First-principles data

According to HSE06+D3, ZnGa2SeS3 (space group Pnma) has a theoretical smallest direct band-gap energy E_g,dir of 2.36 eV and a mass density of 4.23 g/cm^3. At the HSE06 hybrid DFT level, In2Al4O9 (space group P-3c1) shows a theoretical smallest direct band-gap energy E_g,dir of 5.15 eV. At the HSE06 hybrid DFT level, CsY2CuTe2Se2 (space group P3m1) shows a theoretical smallest direct band-gap energy E_g,dir of 1.48 eV and a theoretical E_g (with SOC) of 0.91 eV. At the HSE06 hybrid DFT level, Na2HfP2 (space group P-3m1) shows a theoretical smallest direct band-gap energy E_g,dir of 1.22 eV.